Computed values

Compound  Space group  Functional  Result
Ti<sub>2</sub>PBi  P6<sub>3</sub>/mmc  DFT-PBEsol  lowest q = 0 optical phonon frequency ν<sub>opt</sub> (minus sign if imaginary) 71.41 cm-1
FeCo2Pt  P4/mmm  DFT-PBEsol  lowest q = 0 optical phonon frequency ν<sub>opt</sub> (minus sign if imaginary) 133.3 cm-1
Ba<sub>4</sub>BiI<sub>5</sub>  Immm  PET-OMat-S+D3(BJ) (machine-learned potential)  lowest q = 0 optical phonon frequency ν<sub>opt</sub> (minus sign if imaginary) 13.86 cm-1
Ca<sub>5</sub>Al<sub>4</sub>Sn  P4/mmm  MACE-MPA-0 (machine-learned potential)  lowest q = 0 optical phonon frequency ν<sub>opt</sub> (minus sign if imaginary) 60.82 cm-1
wurtzite InN  P6<sub>3</sub>mc  PET-OMat-S+D3(BJ) (machine-learned potential)  lowest q = 0 optical phonon frequency ν<sub>opt</sub> (minus sign if imaginary) 90.72 cm-1
SrYF<sub>5</sub>  Immm  PET-MAD-S 1.6 (machine-learned potential)  lowest q = 0 optical phonon frequency ν<sub>opt</sub> (minus sign if imaginary) -67.14 cm-1
WRh<sub>2</sub>  I4/mmm  HSE12s  lowest q = 0 optical phonon frequency ν<sub>opt</sub> (minus sign if imaginary) 139.3 cm-1
Ir<sub>5</sub>Al  P4/mmm  DFT-PBEsol  lowest q = 0 optical phonon frequency ν<sub>opt</sub> (minus sign if imaginary) 76.08 cm-1
Sr<sub>2</sub>Pt<sub>2</sub>SiGe<sub>5</sub>  Amm2  MACE-MPA-0 (machine-learned potential)  lowest q = 0 optical phonon frequency ν<sub>opt</sub> (minus sign if imaginary) 67.17 cm-1
Co<sub>5</sub>CuAg<sub>6</sub>  Cmmm  EAM (force field)  lowest q = 0 optical phonon frequency ν<sub>opt</sub> (minus sign if imaginary) 81.72 cm-1
Hf2V6SiGe3  C2  PET-OMat-S (machine-learned potential)  lowest q = 0 optical phonon frequency ν<sub>opt</sub> (minus sign if imaginary) 91.55 cm-1
NbRuMo<sub>4</sub>  Cmmm  DFT-PBEsol  lowest q = 0 optical phonon frequency ν<sub>opt</sub> (minus sign if imaginary) 120.0 cm-1
TaRuFeAl  F-43m  MACE-MPA-0 (machine-learned potential)  lowest q = 0 optical phonon frequency ν<sub>opt</sub> (minus sign if imaginary) 190.7 cm-1
Y<sub>2</sub>Sb<sub>2</sub>Te<sub>3</sub>  R-3m  rVV10  lowest q = 0 optical phonon frequency ν<sub>opt</sub> (minus sign if imaginary) 17.46 cm-1
HfCrAl6  P4/mmm  MACE-MPA-0 (machine-learned potential)  lowest q = 0 optical phonon frequency ν<sub>opt</sub> (minus sign if imaginary) 127.0 cm-1
half-Heusler ZrPdPb  F-43m  MACE-MPA-0 (machine-learned potential)  lowest q = 0 optical phonon frequency ν<sub>opt</sub> (minus sign if imaginary) 127.0 cm-1
Cu<sub>3</sub>S<sub>2</sub>Se  R3m  DFT-PBEsol  lowest q = 0 optical phonon frequency ν<sub>opt</sub> (minus sign if imaginary) 55.47 cm-1
IrSbSe  P2<sub>1</sub>/c  PET-MAD-S 1.6 (machine-learned potential)  lowest q = 0 optical phonon frequency ν<sub>opt</sub> (minus sign if imaginary) 89.06 cm-1
Ba<sub>4</sub>SrTe<sub>5</sub>  R-3m  PET-MAD-S 1.6 (machine-learned potential)  lowest q = 0 optical phonon frequency ν<sub>opt</sub> (minus sign if imaginary) 35.20 cm-1
Pd<sub>2</sub>AgSn  P4/mmm  DFT-PBEsol  lowest q = 0 optical phonon frequency ν<sub>opt</sub> (minus sign if imaginary) 74.72 cm-1
Ti2Au2AlTl  P-4m2  DFT (LDA)  lowest q = 0 optical phonon frequency ν<sub>opt</sub> (minus sign if imaginary) 79.64 cm-1
NbMo<sub>2</sub>Ge<sub>2</sub>Si<sub>4</sub>  Fmm2  DFT-PBEsol  lowest q = 0 optical phonon frequency ν<sub>opt</sub> (minus sign if imaginary) 134.3 cm-1
IrInF<sub>6</sub>  R-3m  SevenNet-l3i5 (machine-learned potential)  lowest q = 0 optical phonon frequency ν<sub>opt</sub> (minus sign if imaginary) -41.61 cm-1
RbZn<sub>2</sub>Cl<sub>5</sub>  C2  DFT-PBEsol  lowest q = 0 optical phonon frequency ν<sub>opt</sub> (minus sign if imaginary) 17.60 cm-1; ⟨ε<sub>∞</sub>⟩ 2.841; long-wavelength refractive index n<sub>∞</sub> averaged over polarisation directions 1.685